At the HSE06 level, triclinic Ta2OTe4Br10 in #2 shows a calculated minimum direct energy gap of 1.46 eV, a calculated electronic band gap Eg with SOC included of 1.35 eV and a calculated smallest direct gap including spin–orbit coupling (SOC) of 1.50 eV.